{"formula": "Pd2AgS3", "sg": "#164", "xc": "TPSSh", "theoretical VBM–CBM gap [eV]": 0.51}
{"formula": "Co4PtAl5", "sg": "#123", "case": "applied [110]–[001] shear of +3.38%", "xc": "WC", "density of states within about 0.2 eV of the Fermi energy [states/eV per atom]": 0.345}
{"formula": "bromine monochloride", "sg": "#63", "xc": "PET-OMAD-S+D3(BJ) (machine-learned potential)", "cell volume per atom [Å3/atom]": 26.7}
{"formula": "calcium nitride chloride", "sg": "#166", "xc": "DFT (PBEsol)", "min. optical phonon freq. at Γ (imag. as negative) [cm⁻¹]": 130.0, "lattice thermal conductivity at 300 K, averaged over x, y and z [W/(m K)]": 6.616, "lattice thermal conductivity κ⊥ (normal to c) at 300 K [W/(m K)]": 8.115, "κL along the c axis at 300 K [W/(m K)]": 3.618, "κl,avg (300 K, no isotope scattering) [W/(m K)]": 6.862}
{"formula": "MgZnSi", "sg": "#216", "case": "in the MgZnGa lattice", "xc": "DFT (r2SCAN)", "density of states within about 0.2 eV of the Fermi energy [states/eV per atom]": 0.150, "average Fermi velocity [10⁵ m/s]": 7.492, "direction-averaged ωp [eV]": 3.373, "direction-averaged ρλ [10⁻¹⁶ Ω m²]": 33.11}
{"formula": "ScZrRuAu", "sg": "#99", "case": "in the ScZrRuRh lattice", "xc": "DFT-LDA", "remark": "doubtful", "average Fermi velocity [10⁵ m/s]": 4.141}
{"formula": "CaCuNiP2", "sg": "#119", "xc": "DFT (r2SCAN)", "cell volume per atom [Å3/atom]": 14.6}
{"formula": "MgCdSTe", "sg": "#156", "case": "+1% axial strain in the [0001] direction", "xc": "DFT (PBEsol)", "remark": "without LO-TO splitting", "ω_max(Γ) [cm⁻¹]": 339}